DFT results

| Compound | Theory | Result |
|---|---|---|
| Fm3̄m Cs₂ZrCl₆(110)/P4₂/mnm GeO₂(100) stack | r2SCAN+rVV10 | ideal work of separation (W_sep) 0.12 J/m2; shortest film–substrate distance 3.11 Å; potential step due to the interface dipole -0.01 eV |
| R3̄m LiRhO₂(101̄4)/Fm3̄m GeTe(100) stack | r2SCAN+rVV10 | ideal work of separation (W_sep) 1.38 J/m2; shortest film–substrate distance 1.93 Å; potential step due to the interface dipole -0.21 eV |
| SrHf0.25Ti0.75O3/BiScO3 on BiScO3(001) | a dielectric-dependent hybrid+SOC | valence band offset ΔEv (positive if lower in BiScO₃) -0.776 eV; calculated bandgap of SrHf₀.₂₅Ti₀.₇₅O₃ 3.689 eV; calculated bandgap of BiScO₃ 3.488 eV |
| Co(0001) on VN(001) (rock salt structure) | r2SCAN+rVV10 | separation work 2.50 J/m2; metal–substrate work of adhesion Wa (not exceeding 2σ_metal) 2.50 J/m2; contact angle 91 deg; interface spacing 1.94 Å |